| crystal | case | theory | remark | result |
|---|---|---|---|---|
| Mo-O hydrolysis step in acidic wet etching of MoO3 (modeled by the MoO2(OH)-OMoO2OH cluster) with aqueous H3O⁺ | 1 extra explicit H2O, 1 M etchant, hydrolysis | ωB97M-V/SMD//B3LYP-D4 | this method missed its lab check; includes the metal's uptake of water; the metal may hold too few waters; with so few waters the separated reactants lie too high, so the etchant seems too reactive; forms with a further bridge, which can be much lower, were left out | Gibbs energy of the reactant complex relative to the separated reactants (25 °C) 10.3 kJ/mol; Gibbs energy of the product complex relative to the separated reactants (25 °C) 54.1 kJ/mol |
| aqueous cleavage of the Si-C bond of SiF3-CH=CH2 (a cluster model of a low-k film, as made or after a plasma) by F⁻ | 3 additional explicit water molecules, 1 M etchant, associative mechanism | ωB97M-V/C-PCM//B3LYP-D4 | this method missed its lab check | Gibbs energy of the reactant complex relative to the separated reactants (25 °C) 40.8 kJ/mol; Gibbs energy of the first intermediate relative to the separated reactants (adduct, 25 °C) -19.5 kJ/mol; Gibbs energy of the second transition state relative to the separated reactants (Si-O forms, 25 °C) 1.2 kJ/mol; Gibbs energy of the second intermediate relative to the separated reactants (adduct, 25 °C) -2.3 kJ/mol; Gibbs energy of the third transition state relative to the separated reactants (Si-C breaks and H transfer, 25 °C) 91.7 kJ/mol; Gibbs energy of the product complex relative to the separated reactants (25 °C) -116.6 kJ/mol |
| O–O-preserving pathway for Nb–N cleavage by H2O2(aq) in a NbO(OH)2-NHNbO(OH)2 cluster representing the oxidized surface of niobium nitride | plus 3 explicit H2O, etchant conc. 1 M, route beginning with attachment of the incoming group to the metal | ωB97M-V/C-PCM//B3LYP-D4 | this method missed its lab check; includes the metal's uptake of water; the metal may hold too few waters; forms with a further bridge, which can be much lower, were left out | Gibbs energy of the reactant complex relative to the separated reactants (25 °C) -71.5 kJ/mol; Gibbs energy of the first intermediate relative to the separated reactants (with the bond whole and a new group other than water on the metal, 25 °C) -97.7 kJ/mol; Gibbs energy of the second transition state relative to the separated reactants (H transfer, 25 °C) -92.9 kJ/mol; Gibbs energy of the second intermediate relative to the separated reactants (with the bond whole and a new group other than water on the metal, 25 °C) -97.8 kJ/mol; Gibbs energy of the third transition state relative to the separated reactants (Nb-N breaks and H transfer, 25 °C) -95.7 kJ/mol |
| HO2⁻-mediated oxidation of the Si-Si bond of SiH3-SiH3 (cluster model for Si) in water | microsolvated by 2 additional H2O, c(etchant) = 1 mol/L, oxidation in multiple steps | r²SCAN-D4/SMD//B3LYP-D4 | this method missed its lab check | Gibbs energy of the reactant complex relative to the separated reactants (25 °C) 28.2 kJ/mol; Gibbs energy of the first transition state relative to the separated reactants (Si-O forms, 25 °C) 29.3 kJ/mol; Gibbs energy of the intermediate relative to the separated reactants (with the bond whole, 25 °C) 24.0 kJ/mol; Gibbs energy of the second transition state relative to the separated reactants (Si-O forms, Si-Si breaks and O-O breaks, 25 °C) 19.7 kJ/mol; Gibbs energy of the product complex relative to the separated reactants (25 °C) -491.7 kJ/mol |